At the PBEsol ΔSCF on HSE06 geometries level, an N atom (bonded to 3 Si at 1.73 to 1.88 Å; 3.5 Å from the defect's centre; 3.7 Å into the amorphous Si3N4 from the interface at the metal face (0001) of Al0.25Ga0.75N) at an N vacancy (charge -1; 5.3 Å into the amorphous Si3N4 from the interface at the N face (000-1) of Al0.25Ga0.75N) in a stack of Si$_{3}$N$_{4}$ on polar-face Al$_{0.25}$Ga$_{0.75}$N (remark: atoms' shifts narrowly missed their lab check; one small model of the interface; includes this model's interface dipole) shows a N 1s CLS vs. the mean BE in the defect-free Al$_{0.25}$Ga$_{0.75}$N interior of -0.43 eV, a ΔE$_{init}$(N 1s) relative to the mean binding energy inside defect-free Al$_{0.25}$Ga$_{0.75}$N of -0.83 eV and a screening contribution to the N 1s core-level shift, referenced to the average inside the Al$_{0.25}$Ga$_{0.75}$N without the defect of 0.40 eV. According to HISS, the complex formed by B replacing Si and C replacing N in β-Si$_{3}$N$_{4}$ (N site with Si coordination number 3 and average bond distance 1.73 Å, supercell moment 1 μB for charge +1, 0 μB for charge 0) has an offset ΔQ of the potential energy curve minima for charge states +1 and 0 of 3.00 amu^½ Å and a maximum atomic displacement between charge states +1 and 0 of 0.59 angstrom. According to HSE06 hybrid DFT, a near-interface Ge vacancy in SiO$_{2}$/Si$_{0.75}$Ge$_{0.25}$(110) (Si$_{0.75}$Ge$_{0.25}$ pseudomorphic to Si) (2.9 Å into Si$_{0.75}$Ge$_{0.25}$ from interface 1, local environment 1 Ge + 3 Si) (remark: one site in one model; one charge is only metastable; the defect moves or rebonds away from this site; not converged with the cell's size; this method missed its lab check) has an E(-2/-3) − E$_{V}$, with E$_{V}$ of amorphous SiO$_{2}$ of 5.08 eV and an E$_{CBM}$(a-SiO$_{2}$) − ε(-2/-3) of 2.40 eV. At the r2SCAN meta-GGA level, gallium at the Σ9 (114)[1$\bar{1}$0] symmetric tilt grain boundary in bcc molybdenum (one impurity atom per 0.84 nm²) (remark: this method missed its lab check) shows a lowest segregation energy, referenced to a substitutional site in bulk Mo (negative values favour segregation) of -0.81 eV. At the r2SCAN+rVV10 level, the removal of one surface atom as H2O(g) on HF/hexagonal La$_{2}$O$_{3}$(0001) at 11.6 HF nm⁻², from the clean surface (surface area of 1.20 nm² per cell) (remark: not checked against measurements; a rebuilt layer, which a real surface needn't reach; an upper bound) shows an E$_{removal}$ (easiest site found, any ligands from the surface) of 1.06 eV. According to HSE06 hybrid DFT, the complex formed by Sb replacing Ge and a vacancy on the Ge sublattice in tetragonal GeO$_{2}$ (charge -2, spin 1/2, about C1 symmetry, nucleus: Sb with 6 O at 1.86 to 2.04 Å, part of the defect, 4.44 Å from the atom with the most spin) (remark: the isotropic part lacks core polarization) has an isotropic ¹²¹Sb hyperfine coupling constant of -3.49 MHz and an anisotropic ¹²¹Sb hyperfine constant b (A∥ = a + 2b) of 0.19 MHz. At the RPBE level, diffusion of the pair of substitutional Ti and a vacancy on Si sites along the (112)[1-10] symmetric tilt grain boundary in C11b MoSi2 (remark: not checked against measurements) shows a migration activation energy E$_{a}$,m parallel to [1$\bar{1}$0] of 2.37 eV, a migration activation energy E$_{a}$,m parallel to [11$\bar{1}$] of 3.89 eV, a lowest-direction migration energy relative to bulk of 1.32 eV and a migration barrier in the easiest direction minus the bulk's, plus the segregation energy of -0.69 eV. At the HSE06 hybrid DFT level, the complex formed by F replacing O and S replacing O in α-quartz SiO$_{2}$ (P3$_{2}$21) (charge 0, spin 1/2, about C1 symmetry, nucleus: F with 1 Si at 1.58 Å, part of the defect, 2.88 Å from the atom with the most spin) (remark: this charge is never the stable one) shows an atomic spin population (Voronoi partitioning) of 0.001 electrons. According to GGA-PBEsol, a lone Ni adatom at a square-microfaceted A step on Cu(111) (remark: the same calculation in r2SCAN+rVV10 missed its lab check on barriers) has an upper-terrace diffusion barrier (hopping) of 0.067 eV, an E$_{a}$ for hopping along the step foot of 0.474 eV, an activation energy for hopping down over the step edge, starting at the upper edge of 0.869 eV, a step-edge (Ehrlich–Schwoebel) barrier for interlayer hopping, descent saddle minus terrace saddle of 0.781 eV, an E$_{a}$ for step descent by exchange (initial state at the upper step edge) of 0.275 eV and an Ehrlich–Schwöbel barrier via atomic exchange (saddle-point energy at the step minus that on the terrace) of 0.186 eV. At the harmonic transition-state theory on RPBE//rev-vdW-DF2 level, the reaction Ni(CH2CHCH2)(Cp)* → Ni(CH2CHCH)(Cp)* + H* on Al/Ni-terminated NiAl(110) precovered with 22.4 Ni per nm² (0.94 nm² cell) (remark: the surface itself rearranges; may include the slab's own magnetism; the program warned about an electronic state; an adsorbate's ring lies on the surface, and has nearly left its metal; an adsorbed state may be short-lived; the layer rearranges into a higher form than its reference, and a lower one may exist; only an estimate, as no saddle converged; may be too fast, as any rise to the separated fragments isn't counted) shows a log10 of the forward rate constant in s⁻¹ at 200 °C of 6.3, a log10 of the forward rate constant in s⁻¹ at 300 °C of 7.4 and a log10 of the forward rate constant in s⁻¹ at 400 °C of 8.2. At the r2SCAN+rVV10 level, the reaction Si-O + HF → Si-F + H-O of one molecule with one Si-O bond in amorphous Na2Si2O5 (at one 1.61 Å bond picked as typical, with the attacked Si bonded to 4 O, and the leaving O to 2 Si at an angle of 162° to the bond, at the transition state) (remark: a learned potential made the glass; other bonds change too; leaves out any barrier to the bond's final parting; a higher saddle may lie on the way) shows a net Bader charge of the silicon atom under attack of 3.27 e, a net Bader charge on the departing O of -1.57 e, a Bader charge of the fluorine from the molecule of -0.84 e and a net atomic charge of the transferred H from Bader analysis of 0.70 e. At the r2SCAN meta-GGA level, an O atom (bonded to 3 In; 3.03 Å from the defect) at an O vacancy (charge 0; the missing O was bonded to 2 In and 1 Ga; nearest metals In at 1.9 Å, In at 2.1 Å, Ga at 2.2 Å, In at 3.6 Å and In at 3.6 Å) in amorphous In-Ga mixed oxide with a molar In-to-Ga ratio of 2:1 (remark: such values missed their lab check; a learned potential made the glass; it may ionize in a larger cell) shows a C_Q(¹⁷O) of 5.33 MHz and an asymmetry parameter of the nuclear quadrupole interaction of 0.18. At the r2SCAN meta-GGA level, the complex formed by N replacing O and a Si-on-Hf antisite defect in tetragonal HfSiO$_{4}$ (I4$_{1}$/amd) (defect charge 0, Cs point symmetry) (remark: may depend on the cell's size and k-points) shows a mean Si–O distance (defect Si to 3 O neighbours) of 1.825 angstrom, a defect bond length d_N-Si (shortest) of 1.774 angstrom and a total magnetic moment (spin contribution) of 1 μ_B. At the ωB97M-V/C-PCM//B3LYP-D4 level, the aqueous cleavage of the Si-O bond of Si(CF3)(OH)2-OSiH3 (a cluster model of a low-k film or a silane's monolayer) by HF with H3O⁺ (3 further explicit waters, etchant at 1 mol/L, its parts already together, associative path) (remark: this method missed its lab check; the change with temperature is unreliable) shows a log₁₀(k$_{TST}$/s⁻¹) per bond (80 °C, [preassociated etchant] = 1 M) of 4.1. According to r2SCAN+rVV10//rev-vdW-DF2, the reaction Rh(CO)* → Rh* + CO* on Si-terminated MnP-type RhSi(011) (axes b < a < c) precovered with 15.2 Si per nm² (1.58 nm² cell) (remark: the same calculation in rev-vdW-DF2 missed its lab check on clean surfaces' barriers; the surface itself rearranges; the top lies below the separated reactants or products) has an activation energy (E$_{a}$) relative to the adsorbed reactant state of 1.10 eV and an E$_{a}$ of the reverse step, with the products adsorbed apart as the reference of -0.10 eV. According to rev-vdW-DF2//r2SCAN+rVV10, the etch step (*Si)SiF3 → *SiF + SiF2(g) (SiF2 leaving; once the site has reacted with 2 HF) on Si(110), with one H on each top Si atom (1.25 nm² cell) (remark: r2SCAN+rVV10 missed its lab check on desorption; may include the relief of strain in an etched pit) has a reaction energy to separated products of 0.68 eV and an energy required to desorb the volatile reaction product of 0.28 eV. According to ωB97M-V/C-PCM//B3LYP-D4, the aqueous cleavage of the Si-Si bond of SiH2F-SiH3 (a cluster model of silicon) by HF with H3O⁺ (3 further explicit waters, etchant at 1 mol/L, its parts already together, associative path) (remark: this method missed its lab check) has a free energy of the pre-reaction complex with respect to the isolated reactants at 25 °C of 38.2 kJ mol⁻¹, a free energy of the adduct intermediate relative to the isolated reactants at 25 °C of 63.1 kJ mol⁻¹, a TS2 free energy referenced to the infinitely separated reactants (Si–Si bond rupture and H transfer, 25 °C) of 146.5 kJ mol⁻¹ and a ΔG of the product complex vs. separated reactants (25 °C) of -95.3 kJ mol⁻¹. According to transition-state theory on rev-vdW-DF2//r2SCAN+rVV10, the ligand transfer F* + NbCl5 → Cl* + NbFCl4, which hands Cl to a top Zr atom (originally bonded to 5 F and 3 O) on fluorinated monoclinic ZrO$_{2}$($\bar{1}$11) surface at a F coverage of 18.0 nm⁻² (surface area of 1.33 nm² per cell) (remark: r2SCAN+rVV10 missed its lab check on barriers; a higher saddle may lie on the way; the products lie above the transition state; the starting site has a lower form; the surface is metastable, as it has a lower form) has a base-10 logarithm of the forward rate per unoccupied site in s⁻¹, from the gas at 1 Torr, 150 °C of -0.6, a base-10 logarithm of the forward rate per unoccupied site in s⁻¹, from the gas at 1 Torr, 250 °C of -0.6, a base-10 logarithm of the forward rate per unoccupied site in s⁻¹, from the gas at 1 Torr, 350 °C of -0.5, a log10(k/s⁻¹) from the adsorbed state at 150 °C of 5.9, a log10(k/s⁻¹) from the adsorbed state at 250 °C of 7.1 and a log10(k/s⁻¹) from the adsorbed state at 350 °C of 7.8. According to r2SCAN on r2SCAN+rVV10 geometries, R3m γ-InSe with 3.12% Ge_In (Ge concentration 5.3×10²⁰ cm⁻³) (3D bulk layered phase, charge-neutral ordered dopants, site bonded to 3 Se and 1 In, upper half of its layer along z, undoped r2SCAN+rVV10 cell, 3m dopant site, no spin-orbit) (remark: not checked against measurements; another form is close in energy, and other methods may prefer it; its carriers are neither clearly free nor bound) has a magnetic moment per impurity atom of 0.90 μ_B, a μ(Ge) of 0.13 μ_B and a magnetic moment on the neighbours of Ge of 0.32 μ_B. According to RPBE//r2SCAN+rVV10, the etch step *TaBr3 + *Br → TaBr4(g) (the Ta is an adatom, and takes Br from the terrace) on Ta(110) with a terrace Br coverage of 0.8 nm⁻² (surface area of 1.23 nm² per cell) (remark: not checked against measurements; the open-shell product is less sure) has a reaction energy to the separated products of 3.57 eV and a desorption energy of the gas-phase product from its most stable adsorbed configuration found of 3.08 eV. According to HSE06 (relaxed in HSE06) + transition-state theory with r2SCAN prefactors, O-site vacancy in amorphous quaternary In–Ga–Zn–O, In:Ga:Zn = 3:1:2 (N = 168 atoms, sample 6) (remark: a learned potential made the glass; not checked against measurements; corrected for the glass's own relaxation; a lower path may be missing) has a log10 of the diffusion pre-exponential factor D$_{0}$ in cm²/s, charge state +2, 100 to 400 °C of -0.4. At the RPBE on r2SCAN+rVV10 geometries level, tetragonal (P4mm) PbTiO$_{3}$(001) sandwiched between RuO$_{2}$-terminated SrRuO$_{3}$(001) electrodes under short-circuit conditions (17 cation monolayers, PbO terminal planes, cubic perovskite SrRuO$_{3}$ electrodes strained in-plane to the film, atomically sharp single-domain model, top-interface terminal cations all replaced by Ca, polarization directed away from the top interface) (remark: the same calculation in HSE06 missed its lab check; sensitive to spin; a band edge is near the Fermi level in r2SCAN+rVV10, so carriers may spill into the film) shows an electron Schottky barrier height with polarization pointing away from the interface of 1.25 eV, an n-type Schottky barrier with polarisation pointing towards the interface of -0.03 eV, a Φ$_{p}$ (P pointing away from the interface) of 0.46 eV and a hole injection barrier at the electrode to which the polarization points of 1.74 eV. According to transition-state theory with Eckart tunneling on r2SCAN-D4//ωB97X-D3(BJ), the protonolysis reaction TaI₅ + (CH₃)₂NNH₂ → Ta(CH₃N(CH₃)NH)I4 + HI in the gas phase (remark: the same calculation in ωB97M-V missed its lab check on rates; overstated, as the saddle lies below the reactants) has a log10 of the high-pressure-limit rate constant (cm³ molecule⁻¹ s⁻¹) at 100 °C of -15.3, a log10 of the high-pressure-limit rate constant (cm³ molecule⁻¹ s⁻¹) at 200 °C of -15.4, a log10 of the high-pressure-limit rate constant (cm³ molecule⁻¹ s⁻¹) at 300 °C of -15.4 and a log10 of the high-pressure-limit rate constant (cm³ molecule⁻¹ s⁻¹) at 400 °C of -15.4. According to detailed balance with unit sticking on optB88-vdW//rev-vdW-DF2, CH3CH(CH3)CH3 adsorbed on Al-terminated D023-ZrAl3(110) (remark: the same calculation in rev-vdW-DF2 missed its lab check on binding energies) has a lg(k$_{des}$/s⁻¹) at T = 200 °C of 10.9, a lg(k$_{des}$/s⁻¹) at T = 300 °C of 11.5 and a lg(k$_{des}$/s⁻¹) at T = 400 °C of 11.9.